Calculated properties

Within r2SCAN, double perovskite Sr2YbIrO6 is found to have a quadrupole coupling size (Ir) of 229 MHz and a highest NQR line (Ir) of 119 MHz.

Within r2SCAN, Y2RhIrB2N2 [P-4m2] is found to have a quadrupole coupling size (Ir) of 817 MHz, a highest NQR line (Ir) of 408 MHz, a field gradient Vzz (B) of -1.04 ×10²¹ V/m², a quadrupole coupling size (B) of 1.02 MHz and a highest NQR line (B) of 0.515 MHz.

Na2PdIrF8 [P-1] was studied in r2SCAN, where its quadrupole coupling size (Ir) equals 511 MHz and its highest NQR line (Ir) equals 256 MHz.

Within r2SCAN, Ca2Ni3IrGe4 [P-4m2] is found to have a quadrupole coupling size (Ir) of 11.5 MHz and a highest NQR line (Ir) of 5.73 MHz.

Within r²SCAN+rVV10, CsHgPaBr6 [P-31c] is found to have a quadrupole coupling size (Hg) of 28.3 MHz and a highest NQR line (Hg) of 14.1 MHz.

CsHg3F9 [P6/mmm] was studied in r2SCAN, where its quadrupole coupling size (Hg) equals 55.1 MHz and its highest NQR line (Hg) equals 31.3 MHz.

Y2NiIr [Amm2] was studied in r2SCAN, where its quadrupole coupling size (Ir) equals 295 MHz and its highest NQR line (Ir) equals 154 MHz.

ScRuIrSi2 [I-4m2] was studied in r2SCAN, where its quadrupole coupling size (Ru) equals 32.6 MHz, its highest NQR line (Ru) equals 9.78 MHz, its field gradient Vzz (Ir) equals 14.3 ×10²¹ V/m², its field gradient's asymmetry (Ir) equals 0.00, its quadrupole coupling size (Ir) equals 282 MHz and its highest NQR line (Ir) equals 141 MHz.

Within r2SCAN, NbAuZnGa [Pmmm] is found to have a quadrupole coupling size (Au) of 372 MHz and a highest NQR line (Au) of 187 MHz.

Within r2SCAN, SrAu6Al [R-3m] is found to have a quadrupole coupling size (Au) of 171 MHz and a highest NQR line (Au) of 88.3 MHz.

ThOs2B2 [Fddd] was studied in r2SCAN, where its quadrupole coupling size (Os) equals 685 MHz and its highest NQR line (Os) equals 346 MHz.

Within r2SCAN, RbAuO [I4/mmm] is found to have a quadrupole coupling size (Au) of 576 MHz and a highest NQR line (Au) of 289 MHz.

Ti2AuZn2 [P4/mbm] was studied in r2SCAN, where its quadrupole coupling size (Au) equals 289 MHz and its highest NQR line (Au) equals 145 MHz.

Within r2SCAN, LaRhIr2B2 [Cmmm] is found to have a quadrupole coupling size (B) of 0.171 MHz and a highest NQR line (B) of 0.091 MHz.

SrAuSb [P63/mmc] was studied in r²SCAN+rVV10, where its quadrupole coupling size (Au) equals 526 MHz and its highest NQR line (Au) equals 263 MHz.

Within r2SCAN, Ba4GaBi [C2/c] is found to have a quadrupole coupling size (Bi) of 177 MHz and a highest NQR line (Bi) of 29.3 MHz.

NaAuS4O14 [P21/c] was studied in r2SCAN, where its quadrupole coupling size (Au) equals 119 MHz and its highest NQR line (Au) equals 61.4 MHz.

Ti2Ta8Ir [C2/m] was studied in r2SCAN, where its quadrupole coupling size (Ir) equals 72.3 MHz and its highest NQR line (Ir) equals 36.5 MHz.

Ca8Mg2Au [C2/m] was studied in r2SCAN, where its quadrupole coupling size (Au) equals 318 MHz and its highest NQR line (Au) equals 166 MHz.

Within r2SCAN, KO2 [Immm] is found to have a quadrupole coupling size (O) of 14.7 MHz and a highest NQR line (O) of 3.95 MHz.

Ba3Sr2In2 [R-3m] was studied in r2SCAN, where its quadrupole coupling size (In) equals 8.78 MHz and its highest NQR line (In) equals 1.46 MHz.

CsAuP2S7 [C2/c] was studied in r²SCAN+rVV10, where its quadrupole coupling size (Au) equals 112 MHz and its highest NQR line (Au) equals 57.4 MHz.

CaIrAuGa2 [P4/nmm] was studied in r2SCAN, where its quadrupole coupling size (Ir) equals 111 MHz, its highest NQR line (Ir) equals 55.7 MHz, its field gradient Vzz (Au) equals 12.8 ×10²¹ V/m², its field gradient's asymmetry (Au) equals 0.00, its quadrupole coupling size (Au) equals 169 MHz and its highest NQR line (Au) equals 84.7 MHz.

Within r2SCAN, Ca5Zn2In [I4/mcm] is found to have a quadrupole coupling size (In) of 67.0 MHz and a highest NQR line (In) of 11.2 MHz.